At the r2SCAN level, Co14Ni [P42/mnm] shows a volume of 11 Å3/atom.